Simulation summary

| compound | symmetry | case | method | remark | result | measured |
|---|---|---|---|---|---|---|
| TaZrC2 | P4/mmm | - | PET-MAD-S 1.6 (machine-learned potential) | - | formation enthalpy -0.9 eV atom⁻¹ | - |
| cubic ReO3 | Pm-3m, no. 221 | under 15 GPa | GGA-PBE | - | density of states within about 0.2 eV of the Fermi energy 0.202 states/eV per atom; avg. Fermi velocity vF 9.242 10⁵ m/s | - |
| SnSi5 | I-4m2 | -3% biaxial strain in the (001) plane | r2SCAN meta-GGA | - | out-of-plane strain normal to (001) 2.259 % | - |
| antifluorite Na2S | Fm-3m | at 8 GPa | GGA-PBEsol | - | electron effective mass 0.29 m_e | - |
| wurtzite BeO | - | - | GGA-PBEsol | - | mh* (harmonic average over directions) 1.027 m_e | - |
| trigonal Zn2CaP2 | P-3m1, no. 164 | under uniaxial strain of -1% in the [0001] direction | GGA-PBEsol | - | electron effective mass 0.32 m_e | - |
| Ga-I | - | under uniaxial strain of -0.5% in the [100] direction | GGA-PBE | - | density of states within about 0.2 eV of the Fermi energy 0.211 states/eV per atom; avg. Fermi velocity vF 7.951 10⁵ m/s; E_strain 0.101 meV atom⁻¹; uniaxial stress (tension positive) -0.257 GPa | - |
| CaMg2Bi2 | P-3m1 | at 1 GPa | WC | doubtful | electron effective mass 0.05 m_e | - |
| w-AlN | - | - | DFT-LDA | - | computed band-gap energy 4.4 eV | band gap 6.2 eV (wurtzite, 298 K) |
| cubic BAs | F-43m, no. 216 | biaxially strained by +2.25% in the (001) plane | GGA-PBEsol | - | mass density 5.082 g/cm^3; average nearest-neighbor distance 2.088 Å; shortest B–X distance (X in the first shell) 2.088 Å; maximum distance from B to its first-shell neighbors 2.088 Å; out-of-plane strain normal to (001) -1.168 % | unstrained BAs (zincblende, F-43m): density 5.22 g/cm³ (300 K) |
| SrCaFe4As4 | Cmmm | - | GGA-PBEsol | - | formation enthalpy -0.6 eV atom⁻¹ | - |
| rhombohedral CdPbSe2 | R-3m, no. 166 | - | GGA-PBEsol | doubtful: the gap is so narrow that the bands may be inverted | electron effective mass 0.19 m_e | - |